## Co5Cu3 in R-3m
SevenNet-0 (machine-learned potential) results
shear modulus (Hill average): 50.78 GPa
Young's modulus (Hill average): 137.5 GPa
elastic constant C11: 236.2 GPa
elastic constant C12: 122.3 GPa
elastic constant C13: 110.4 GPa
elastic constant C33: 257.3 GPa

## intermetallic CoPtNi₂Al₄ in I4mm
HISS results
calculated band gap: 0.00 eV

## Hf2WV2Se10 in P-3m1
rVV10 results
density of states within about 0.4 eV of the Fermi level: 0.523 states/eV per atom
spin polarisation near the Fermi level: 49.44 %
largest spin moment on one atom: 1.252 μB
magnetocrystalline anisotropy (positive for an easy axis): -0.059 meV/atom
magnetocrystalline anisotropy per volume (positive for an easy axis): -0.413 MJ/m³
orbital moment of the most magnetic element: -0.021 μB

## Ta2AsP in Imm2, Imm2 order with 33% unlike pairs
GGA-PBEsol results
volume: 16.3 Å³/atom

## GdCo₂Ge₂ (gadolinium cobalt germanide) in I4/mmm, +1.5% [001]/[100] shear strain
GGA-PBEsol results
net magnetic moment: 0.00 μB/atom

## EuCuSCl in P4/nmm
SevenNet-l3i5 (machine-learned potential) results
remark: without LO-TO splitting
highest zone-center phonon frequency: 270 cm-1

## BeMg₃S₄ (beryllium magnesium sulfide) in I4̄2m
LDA results
mean electron effective mass: 0.44 m_e

## RbFe₂F₅ (rubidium iron fluoride) in Imma
PBE+U results
calculated gap between filled and empty bands at the mesh's k-points, which can be wider than the band gap (0 if under 0.1 eV): 2.95 eV

## Cs₂ScI₅ (cesium scandium iodide) in P4/mmm
GGA-PBEsol results
calculated smallest direct gap: 1.882 eV

## TaMo6 in I4/mmm
HSE06 results
formation energy: -0.09 eV/atom

## BeCu₂GeS₄ in I4̄
HSE06 results
calculated band gap: 2.42 eV

## Mg₂CuScS₄ (magnesium copper scandium sulfide) in Fmm2
HSE06 results
volume: 22.0 Å³/atom

## YSc₂As₃ (yttrium scandium arsenide) in I4/mmm
r²SCAN results
formation energy: -1.66 eV/atom

## Tl₂IrBr₅ (thallium iridium bromide) in P4/mmm
LDA results
formation energy: -0.79 eV/atom

## intermetallic Au₄Cu₃In in I4/mmm, +0.8% strain applied along the [100] axis
r²SCAN results
density of states within about 0.2 eV of the Fermi level: 0.319 states/eV per atom
uniaxial stress, positive in tension: -0.204 GPa

## Sr₂InBiO₂Te₃ in Cm
HSE06 results
calculated smallest direct gap: 1.159 eV

## In₅AlAs₂P₄ in P1, ε_biax = +0.5% in the (010) plane
r²SCAN results
volume: 25.8 Å³/atom

## Ga₂O₆BrCl in R3m
GGA-PBEsol results
remark: without LO-TO splitting
highest zone-center phonon frequency: 896 cm-1

## intermetallic AgAuCu₃In in P3m1
rev-vdW-DF2 results
density of states within about 0.4 eV of the Fermi level: 0.297 states/eV per atom

## InB₇P₆As₂ in P3m1
rev-vdW-DF2 results
density of states within about 0.4 eV of the Fermi level: 0.116 states/eV per atom

## Ga₄AlP₅ (gallium aluminum phosphide) in R3m, ε_biax = +0.8% in the (0001) plane
r²SCAN results
mean electron effective mass: 0.35 m_e

## Mo₂InC (molybdenum indium carbide) in P6₃/mmc
GGA-PBEsol results
formation energy: -0.07 eV/atom

## CaTe (calcium telluride) in R3̄m
HSE06+D3(BJ) results
calculated smallest direct gap: 2.990 eV
hole mass (harmonic mean over directions): 0.543 m_e

## YNi₂TaO₆ (yttrium nickel tantalum oxide) in R3, keeping the ScNi₂TaO₆ lattice
GGA-PBEsol results
bulk modulus: 203 GPa